| crystal | symmetry | system | method | remark | ionisation energy [eV] |
|---|---|---|---|---|---|
| HfSHBr | R3m | sheet, 1 layer | r2SCAN+D3(BJ) | doubtful | 6.93 |
| SrS3 | Aea2 | (100) surface, 10.1 Å film | LDA | - | 4.63 |
| Hf4ZrSe8Te2 | - | sheet | r2SCAN | - | 5.15 |
| InSbSe3 | - | neutral selenium vacancy (next to 3 In and 3 Sb) in a sheet, 20-atom simulation cell | HSE06 | - | 5.44 |
| monoclinic Ge6SiC(010) | Cm, no. 8 | 9.4 Å thin film | HISS | - | 5.03 |
| orthorhombic ordered Mg0.5Zn0.5O(010) | Pmc21, no. 26 | 5.6 Å thin film | r2SCAN | - | 5.46 |
| monoclinic Cu2ZrS3(001) | C2/m, no. 12 | 12.8 Å thin film | BEEF-vdW | - | 4.98 |
| monoclinic ScBiSb2Se6 | Cm, no. 8 | freestanding sheet, 2 monolayers | HSE06+D3 | doubtful | 5.17 |